DFT results

Y3Au2Al (space group P4/mmm, No. 123), (103) slab, terminated by Y3Au2Al over Y3Au2Al | r2SCAN meta-GGA | surface energy 1.09 J/m2
tricalcium disilicate (space group P21/c, No. 14), (10-1) slab, terminated by O over O, Ca and SiO | r2SCAN meta-GGA | surface energy 0.96 J/m2
BaCa4Cu2N4 (space group P4/ncc, No. 130), (110) slab, terminated by half a plane of Ba over CuN2 | r2SCAN meta-GGA | surface energy 0.87 J/m2
ZrNiAl (space group P-62m, No. 189), (10-10) slab, terminated by Zr over Ni | r2SCAN meta-GGA | surface energy 2.30 J/m2
weberite-type Pr3NbO7, (001) slab, terminated by half a plane of PrNb over 2 O | r2SCAN meta-GGA | surface energy 1.20 J/m2
ScSbTe3 (space group Pnma, No. 62), (101) slab, terminated by Sb over half a plane of Te and Te | r²SCAN+rVV10 | surface energy 0.32 J/m2
cubic barium difluoride, (110) slab, terminated by BaF2 over BaF2 | r2SCAN meta-GGA | surface energy 0.50 J/m2 [experimental value: BaF2 (Fm-3m): surface energy 0.28 J/m² (single crystal, solid-vapour)]
Ba3Ga4Si2 (space group C2/m, No. 12), (001) slab, terminated by Ga over Ba and Si | r2SCAN meta-GGA | surface energy 0.64 J/m2
Co20Al3B6 (space group Fm-3m, No. 225), (100) slab, terminated by half a plane of Al over B | r2SCAN meta-GGA | surface energy 2.65 J/m2
SrHfPt (space group P4/nmm, No. 129), (102) slab, terminated by Hf over Pt | r2SCAN meta-GGA | surface energy 1.08 J/m2
PtPb (space group P63/mmc, No. 194), (10-11) slab, terminated by half a plane of Pt over Pb | r2SCAN meta-GGA | surface energy 0.91 J/m2
Ta6MoIr (space group I4/mmm, No. 139), (101) slab, terminated by half a plane of Ir over Ta | r2SCAN meta-GGA | surface energy 3.24 J/m2
LaAlSi2 (space group P-3m1, No. 164), (10-11) slab, terminated by Si over Al | r2SCAN meta-GGA | surface energy 0.86 J/m2
La3Ni3Zn (space group Cmcm, No. 63), (001) slab, terminated by half a plane of LaNi over La | r2SCAN meta-GGA | surface energy 0.94 J/m2
CrSn2 (space group Fddd), (010) surface, ending in half a plane of Cr2Sn2 over Sn, Sn, Cr2Sn2 and Sn | r2SCAN meta-GGA | surface energy 0.71 J/m2
CuGaAl4Se8 (space group P-42m, No. 111), (001) slab, terminated by half a plane of Cu over 2 Se | r2SCAN meta-GGA | surface energy 0.24 J/m2